Simulation summary

- fluorite neptunia, (110) surface, 9.4 Å film: r²SCAN CBM depth below vacuum 2.70 eV
- ZnVO3 [#63], (010) surface, 5.1 Å film: r²SCAN CBM depth below vacuum 4.42 eV
- Cd2STe [#31], (100) surface, 6.5 Å film: HSEsol CBM depth below vacuum 3.71 eV
- Pb2SeTe [R3m], (11-20) surface, 4.3 Å film: GGA-PBEsol CBM depth below vacuum 3.73 eV
- Sr2HgGe [#225], (110) surface, 10.9 Å film: AM05 CBM depth below vacuum 1.85 eV
- cadmium metastannate (CdSnO3) [#161], (11-20) surface, 5.5 Å film: PBEsol+D3 CBM depth below vacuum 5.08 eV
- SnGe4Se2Te3 [#160], (11-20) surface, 8.3 Å film: GGA-PBEsol CBM depth below vacuum 4.14 eV
- Na5Cl4Br [#12], (110) surface, 11.4 Å film: GGA-PBEsol CBM depth below vacuum 2.04 eV
- ScSiTe3 [P-31m], sheet, 1 layer: r²SCAN+rVV10 CBM depth below vacuum 4.73 eV
- MgNiO3 [#62], (100) surface, 5.1 Å film: GGA-PBEsol CBM depth below vacuum 5.67 eV
- NiBi2F8, Pb substituting for Bi in a sheet, 1 in 6: LDA+U (remark: not the ground state) CBM depth below vacuum 7.99 eV
- AlB3N2P2 [Cm], sheet, 1 layer: rev-vdW-DF2 (remark: doubtful) CBM depth below vacuum 3.79 eV
- EuHfS3 [#62], (100) surface, 14.1 Å film: HSE (remark: doubtful) CBM depth below vacuum 4.20 eV
- CsVMo2O8 [#164], (10-10) surface, 9.8 Å film: HSE CBM depth below vacuum 3.53 eV
- W2S3Te, point defect Se_S (site 2 of 3) in a sheet, 16.7% Se: r²SCAN (remark: doubtful) CBM depth below vacuum 4.41 eV
- SnI2 [C2/m], sheet, 2 layers: r²SCAN CBM depth below vacuum 3.69 eV